[r²SCAN] tetragonal IrLi4O4 (I4/m, tetragonal), (1 0 1) facet, 9.8 Å thick layer (remark: not the ground state; doubtful: two programs disagree under PBEsol): surface energy σ = 0.56 J m-2
[r²SCAN] orthorhombic Mg3SSe2 (Immm, orthorhombic), (0 0 1) facet, 11.4 Å thick layer: surface energy σ = 0.75 J m-2